Calculated properties

At the PBEsol level, Cs6Cu2SO (space group P-3m1) shows a mean electronic relative permittivity of 4.433.

According to PBEsol, monoclinic ordered Al0.5In0.5N (space group Cm) has a mean electronic relative permittivity of 6.090 and a long-wavelength refractive index (mean over directions) of 2.468.

At the PBEsol level, wurtzite magnesium selenide shows a mean electronic relative permittivity of 4.725, a long-wavelength refractive index (mean over directions) of 2.174 and a birefringence (extraordinary less ordinary index) of 0.031. Experimentally, MgSe (phase not stated) has a refractive index of 2.42 (at 589 nm). Experimentally, MgSe (rock-salt, Fm-3m) has an electronic permittivity of 5.95.

At the PBEsol level, Mg2SiGeAs4 (space group I-4) (remark: doubtful) shows a mean electronic relative permittivity of 11.28 and a long-wavelength refractive index (mean over directions) of 3.359.

According to PBE, SnO2 (space group P3121) has a mean electronic relative permittivity of 3.651 and a long-wavelength refractive index (mean over directions) of 1.911. In experiments on SnO2 (cassiterite, P42/mnm), the refractive index is 2.045 (single crystal, at 589 nm, mean of principal indices). In experiments on SnO2 (rutile, P42/mnm), the electronic permittivity is 4.

At the PBE level, trigonal ScAl5N6 (space group P31m) shows a mean electronic relative permittivity of 5.014, a long-wavelength refractive index (mean over directions) of 2.239 and a birefringence (extraordinary less ordinary index) of 0.044.

At the LDA level, rhombohedral InAlO3 (space group R32) shows a mean electronic relative permittivity of 4.039 and a long-wavelength refractive index (mean over directions) of 2.010.

At the PBE level, tetragonal ordered Hf0.25Zr0.25Ti0.5O2 (space group I-4) shows a mean electronic relative permittivity of 5.891.

According to PBEsol, wurtzite GaN (space group P63mc) has a mean electronic relative permittivity of 5.907 and a long-wavelength refractive index (mean over directions) of 2.430. As measured, it has an electronic permittivity of 5.4 (wurtzite) and a refractive index of 2.4 (wurtzite, at 555 nm, 300 K).

At the PBE level, MgHfO3 (space group R-3) shows a mean electronic relative permittivity of 3.888, a long-wavelength refractive index (mean over directions) of 1.972 and a birefringence (extraordinary less ordinary index) of -0.146.

According to PBEsol, tetragonal InVO4 (indium vanadate) (space group I41/a) has a mean electronic relative permittivity of 5.956 and a long-wavelength refractive index (mean over directions) of 2.441.

At the PBE level, monoclinic ZnSnO3 (zinc metastannate) (space group C2/m) shows a mean electronic relative permittivity of 4.433 and a long-wavelength refractive index (mean over directions) of 2.106.